First-principles data

Q: What does vdW-DF3-opt2 give for ScZr$_{4}$In (Cmmm)?
A: The D(E) averaged from about 0.2 eV below to about 0.2 eV above E$_{F}$ is 1.192 states/eV per atom.

Task: estimate the r2SCAN+rVV10 result for SrCoSn$_{2}$Ge (I4mm).
Answer: D(E) averaged from about 0.2 eV below to about 0.2 eV above E$_{F}$ 0.448 states/eV per atom